Calculated properties

Compound & Space group & Method & Result \\
\hline
Sc5ZrZn4 & P4/mmm & DFT (r2SCAN) & unscreened plasma energy of free electrons 3.35 eV; least unscreened plasma energy over polarisations 2.03 eV; lowest plasmon 13.74 eV; sunlight absorbed by an opaque piece 46 %; daylight through a 10 nm film 29 %; width of hyperbolic range 0.00 eV \\
BaYB12 & Fm-3m & DFT (r2SCAN) & unscreened plasma energy of free electrons 4.08 eV; lowest plasmon 1.52 eV; interband onset 0.35 eV; width of clear window above plasmon 0.55 eV; sunlight absorbed by an opaque piece 60 %; daylight through a 10 nm film 75 % \\
Ti3ZnN & Pm-3m & DFT (r2SCAN) & unscreened plasma energy of free electrons 3.13 eV; lowest plasmon 15.37 eV; sunlight absorbed by an opaque piece 47 %; daylight through a 10 nm film 20 %; mean interband ε2 from 800 to 2500 nm 23 \\
Mg5Bi & R32 & DFT (r2SCAN) & unscreened plasma energy of free electrons 5.91 eV; least unscreened plasma energy over polarisations 5.70 eV; lowest plasmon 11.48 eV; plasmonic quality −ε1/ε2 at 633 nm 1.5; sunlight absorbed by an opaque piece 19 %; daylight through a 10 nm film 17 % \\
Zr6In5Sn & Immm & DFT (r2SCAN) & unscreened plasma energy of free electrons 4.45 eV; least unscreened plasma energy over polarisations 3.55 eV; lowest plasmon 14.52 eV; sunlight absorbed by an opaque piece 46 %; daylight through a 10 nm film 28 %; width of hyperbolic range 0.00 eV \\
SrMg6In4 & P-6m2 & DFT (r2SCAN) & unscreened plasma energy of free electrons 4.04 eV; least unscreened plasma energy over polarisations 3.86 eV; lowest plasmon 11.24 eV; plasmonic quality −ε1/ε2 at 633 nm 0.34; sunlight absorbed by an opaque piece 30 %; daylight through a 10 nm film 14 % \\
Mg2PtCu & Fm-3m & DFT (r2SCAN) & unscreened plasma energy of free electrons 7.77 eV; lowest plasmon 14.65 eV; plasmonic quality −ε1/ε2 at 633 nm 1.4; sunlight absorbed by an opaque piece 21 %; daylight through a 10 nm film 32 %; mean interband ε2 from 800 to 2500 nm 31 \\
Pd2PtB & Pmmn & DFT (r2SCAN) & unscreened plasma energy of free electrons 5.73 eV; least unscreened plasma energy over polarisations 4.92 eV; lowest plasmon 22.24 eV; plasmonic quality −ε1/ε2 at 633 nm 0.43; sunlight absorbed by an opaque piece 36 %; daylight through a 10 nm film 26 % \\